Calculated properties

We ran B3LYP-D4/C-PCM with no outer waters on aqueous [Zn(C3H4N2)2(OH)(H2O)2]⁺ (trigonal bipyramidal, singlet, ligand bound by 2 ring N, protonated at ring N ×2; ligand, in any protonation state: pyrazole) and found that its shortest bond length from Zn to the ligand's ring N is 2.039 Å, its longest bond length from Zn to the ligand's ring N is 2.047 Å, its bond length from Zn to hydroxide is 1.913 Å, its shortest bond length from Zn to water is 2.220 Å and its longest bond length from Zn to water is 2.392 Å.